Calculated properties

aqueous conversion of [V(C2H5NO2)(OH)(H2O)4]²⁺ (octahedral, triplet, ligand bound by 1 carboxyl O, protonated at amine N) to [V(C2H4NO2)(H2O)4]²⁺ (octahedral, triplet, ligand bound by 1 amine N and 1 carboxyl O), balanced by liquid water; ligand, in any protonation state: glycinate | PBE0-D3(BJ)/SMD//B3LYP-D4 with no outer waters (remark: not checked against measurements) | standard Gibbs free energy change at 25 °C: 11.8 kJ/mol
aqueous conversion of [Bi(C4H3O6)(H2O)3] (roughly octahedral, singlet, ligand bound by 1 alcohol O and 2 carboxyl O, protonated at alcohol O) to [Bi(C4H3O6)(H2O)2] (square pyramidal, singlet, ligand bound by 1 alcohol O and 2 carboxyl O, protonated at alcohol O), balanced by liquid water; ligand, in any protonation state: L-tartrate | ωB97M-V/SMD//B3LYP-D4 with no outer waters (remark: not checked against measurements) | standard Gibbs free energy change at 25 °C: -4.5 kJ/mol
aqueous conversion of [Ce(C3H2O4)2(H2O)4]⁻ (square antiprismatic, doublet, ligand bound by 4 carboxyl O) to [Ce(C3H2O4)2(H2O)4]⁻ (capped octahedral, doublet, ligand bound by 3 carboxyl O), ligand, in any protonation state: malonate | ωB97M-V/SMD//B3LYP-D4 with no outer waters (remark: not checked against measurements) | standard Gibbs free energy change at 25 °C: 18.1 kJ/mol
aqueous conversion of [Mn(C2H3O2)(OH)(H2O)4] (distorted octahedral, sextet, ligand bound by 1 carboxyl O) to [Mn(C2H3O2)(OH)(H2O)3] (trigonal bipyramidal, sextet, ligand bound by 1 carboxyl O), balanced by liquid water; ligand, in any protonation state: acetate | PBE0-D3(BJ)/SMD//B3LYP-D4 with no outer waters (remark: not checked against measurements) | standard Gibbs free energy change at 25 °C: -12.9 kJ/mol
the aqueous conversion of [Ni(C2H4NO2)3]⁻ (octahedral, triplet, ligand bound by 3 amine N and 3 carboxyl O) to [Ni(C2H4NO2)3(H2O)]⁻ (octahedral, triplet, ligand bound by 3 amine N and 2 carboxyl O), balanced by liquid water; ligand, in any protonation state: glycinate | ωB97M-V/SMD//B3LYP-D4 with no outer waters (remark: not checked against measurements) | standard Gibbs free energy change at 25 °C: 25.2 kJ/mol
the aqueous conversion of [Y(C2O4)(OH)(H2O)5] (dodecahedral, singlet, ligand bound by 2 carboxyl O) to [Y(C2O4)(OH)(H2O)3] (trigonal prismatic, singlet, ligand bound by 2 carboxyl O), balanced by liquid water; ligand, in any protonation state: oxalate | r2SCAN-D4/SMD//B3LYP-D4 with no outer waters (remark: not checked against measurements) | standard Gibbs free energy change at 25 °C: 10.2 kJ/mol
aqueous conversion of [TaOF2(OH)2(H2O)]⁻ (octahedral, singlet) to [TaF2(OH)4]⁻ (octahedral, singlet), balancing H2O in the liquid state | ωB97M-V/SMD//B3LYP-D4 with 12 explicit outer waters and a learned potential's vibrations (remark: not checked against measurements; unsure by about 10 kJ/mol) | standard Gibbs free energy change at 25 °C: 14.0 kJ/mol
the aqueous conversion of [TaO(C2H4NO2)2(OH)2]⁻ (pentagonal bipyramidal, singlet, ligand bound by 2 amine N and 2 carboxyl O) to [TaO(C2H4NO2)(C2H5NO2)(OH)3]⁻ (octahedral, singlet, ligand bound by 1 amine N and 1 carboxyl O, protonated at amine N), balanced by liquid water; ligand, in any protonation state: glycinate | LC-ωPBE-D3(BJ)/SMD//B3LYP-D4 with no outer waters (remark: not checked against measurements) | standard Gibbs free energy change at 25 °C: 27.7 kJ/mol
aqueous conversion of [CoBr2(H2O)4] (octahedral, quartet) to [CoBr2(H2O)2] (tetrahedral, quartet), balancing H2O in the liquid state | LC-ωPBE-D3(BJ)/SMD//B3LYP-D4 with no outer waters (remark: not checked against measurements) | standard Gibbs free energy change at 25 °C: -11.7 kJ/mol
aqueous conversion of [Hf(C7H3NO4)(OH)2(H2O)2] (pentagonal bipyramidal, singlet, ligand bound by 2 carboxyl O and 1 ring N) to [Hf(C7H3NO4)(OH)2(H2O)] (octahedral, singlet, ligand bound by 2 carboxyl O and 1 ring N), balanced by liquid water; ligand, in any protonation state: dipicolinate | ωB97M-V/SMD//B3LYP-D4 with no outer waters (remark: not checked against measurements) | standard Gibbs free energy change at 25 °C: 21.9 kJ/mol
aqueous conversion of [Pt(C2H6NO)(OH)3(H2O)] (octahedral, singlet, ligand bound by 1 alcohol O and 1 amine N) to [Pt(C2H7NO)(OH)4(H2O)] (octahedral, singlet, ligand bound by 1 amine N, protonated at alcohol O), balanced by liquid water; ligand, in any protonation state: ethanolamine | ωB97M-V/SMD//B3LYP-D4 with 12 explicit outer waters and a learned potential's vibrations (remark: not checked against measurements; unsure by about 10 kJ/mol) | standard Gibbs free energy change at 25 °C: 9.0 kJ/mol
aqueous conversion of [Y(NH2O)(H2O)6]²⁺ (distorted dodecahedral, singlet, ligand bound by 1 O on N and 1 amine N) to [Y(NH2OH)(OH)(H2O)6]²⁺ (dodecahedral, singlet, ligand bound by 1 O on N, protonated at amine N), balanced by liquid water; ligand, in any protonation state: hydroxylamine | PBE0-D3(BJ)/SMD//B3LYP-D4 with no outer waters (remark: not checked against measurements) | standard Gibbs free energy change at 25 °C: 9.2 kJ/mol
aqueous conversion of [Cu(C10H13N2O8)]⁻ (distorted octahedral, doublet, ligand bound by 2 amine N and 4 carboxyl O, protonated at carboxyl O) to [Cu(C10H13N2O8)(H2O)]⁻ (octahedral, doublet, ligand bound by 2 amine N and 3 carboxyl O, protonated at carboxyl O), balanced by liquid water; ligand, in any protonation state: ethylenediaminetetraacetate | ωB97M-V/SMD//B3LYP-D4 with no outer waters (remark: not checked against measurements) | standard Gibbs free energy change at 25 °C: 10.8 kJ/mol
aqueous conversion of [Ce(C6H5O7)(H2O)5]⁺ (dodecahedral, singlet, ligand bound by 1 alcohol O and 2 carboxyl O, protonated at carboxyl O) to [Ce(C6H6O7)(OH)(H2O)3]⁺ (pentagonal bipyramidal, singlet, ligand bound by 1 alcohol O and 2 carboxyl O, protonated at carboxyl O ×2), balanced by liquid water; ligand, in any protonation state: citrate | r2SCAN-D4/SMD//B3LYP-D4 with no outer waters (remark: not checked against measurements) | standard Gibbs free energy change at 25 °C: 18.6 kJ/mol
aqueous conversion of [Bi(C3H4N2)2(H2O)6]³⁺ (distorted dodecahedral, singlet, ligand bound by 2 ring N, protonated at ring N ×2) to [Bi(C3H4N2)2(H2O)4]³⁺ (octahedral, singlet, ligand bound by 2 ring N, protonated at ring N ×2), balanced by liquid water; ligand, in any protonation state: pyrazole | r2SCAN-D4/SMD//B3LYP-D4 with no outer waters (remark: not checked against measurements) | standard Gibbs free energy change at 25 °C: 6.0 kJ/mol
the aqueous conversion of [Cd(CH2N5)2(H2O)4] (distorted octahedral, singlet, ligand bound by 2 ring N) to [Cd(CH2N5)2(H2O)3] (trigonal bipyramidal, singlet, ligand bound by 2 ring N), balanced by liquid water; ligand, in any protonation state: 5-aminotetrazolate | ωB97M-V/SMD//B3LYP-D4 with no outer waters (remark: not checked against measurements) | standard Gibbs free energy change at 25 °C: -2.1 kJ/mol
aqueous conversion of [Co(C3H2O4)2(H2O)2]⁻ (octahedral, singlet, ligand bound by 4 carboxyl O) to [Co(C3H2O4)2(H2O)2]⁻ (octahedral, quintet, ligand bound by 4 carboxyl O), ligand, in any protonation state: malonate | r2SCAN-D4/SMD//B3LYP-D4 with no outer waters (remark: not checked against measurements) | standard Gibbs free energy change at 25 °C: 47.9 kJ/mol
aqueous conversion of [CdBr(H2O)5]⁺ (distorted octahedral, singlet) to [CdBr(H2O)4]⁺ (trigonal bipyramidal, singlet), balancing H2O in the liquid state | LC-ωPBE-D3(BJ)/SMD//B3LYP-D4 with no outer waters (remark: not checked against measurements) | standard Gibbs free energy change at 25 °C: 0.3 kJ/mol
aqueous conversion of [Ce(C7H5O2)(H2O)7]²⁺ (capped square antiprismatic, doublet, ligand bound by 2 carboxyl O) to [Ce(C7H5O2)(H2O)8]²⁺ (tricapped trigonal prismatic, doublet, ligand bound by 1 carboxyl O), balanced by liquid water; ligand, in any protonation state: benzoate | PBE0-D3(BJ)/SMD//B3LYP-D4 with no outer waters (remark: not checked against measurements) | standard Gibbs free energy change at 25 °C: 4.2 kJ/mol
aqueous conversion of [Ba(C2HO4)(H2O)7]⁺ (tricapped trigonal prismatic, singlet, ligand bound by 2 carboxyl O, protonated at carboxyl O) to [Ba(C2HO4)(H2O)8]⁺ (tricapped trigonal prismatic, singlet, ligand bound by 1 carboxyl O, protonated at carboxyl O), balanced by liquid water; ligand, in any protonation state: oxalate | ωB97M-V/SMD//B3LYP-D4 with 12 explicit outer waters and a learned potential's vibrations (remark: not checked against measurements; unsure by about 10 kJ/mol) | standard Gibbs free energy change at 25 °C: 12.0 kJ/mol
aqueous conversion of [Sn(NH2OH)(OH)(H2O)2]⁺ (distorted seesaw, singlet, ligand bound by 1 O on N, protonated at amine N) to [Sn(NH2OH)(OH)(H2O)]⁺ (trigonal pyramidal, singlet, ligand bound by 1 O on N, protonated at amine N), balanced by liquid water; ligand, in any protonation state: hydroxylamine | ωB97M-V/SMD//B3LYP-D4 with no outer waters (remark: not checked against measurements) | standard Gibbs free energy change at 25 °C: -3.8 kJ/mol
the aqueous conversion of [Ba(C2H4O7P2)(H2O)4]²⁻ (distorted capped trigonal prismatic, singlet, ligand bound by 3 phosphoryl O, protonated at alcohol O) to [Ba(C2H4O7P2)(H2O)6]²⁻ (dodecahedral, singlet, ligand bound by 2 phosphoryl O, protonated at alcohol O), balanced by liquid water; ligand, in any protonation state: 1-hydroxyethane-1,1-diphosphonate | ωB97M-V/SMD//B3LYP-D4 with no outer waters (remark: not checked against measurements) | standard Gibbs free energy change at 25 °C: 14.2 kJ/mol
aqueous conversion of [TaO(C6H8N3O2)(OH)2] (distorted octahedral, singlet, ligand bound by 1 amine N, 1 carboxyl O and 1 ring N, protonated at ring N) to [TaO(C6H9N3O2)(OH)3] (octahedral, singlet, ligand bound by 1 amine N and 1 carboxyl O, protonated at ring N ×2), balanced by liquid water; ligand, in any protonation state: L-histidinate | LC-ωPBE-D3(BJ)/SMD//B3LYP-D4 with no outer waters (remark: not checked against measurements) | standard Gibbs free energy change at 25 °C: 28.4 kJ/mol
aqueous conversion of [Hf(C2H3O2)2(OH)3(H2O)]⁻ (pentagonal bipyramidal, singlet, ligand bound by 3 carboxyl O) to [Hf(C2H3O2)2(OH)3]⁻ (pentagonal bipyramidal, singlet, ligand bound by 4 carboxyl O), balanced by liquid water; ligand, in any protonation state: acetate | ωB97M-V/SMD//B3LYP-D4 with no outer waters (remark: not checked against measurements) | standard Gibbs free energy change at 25 °C: -10.0 kJ/mol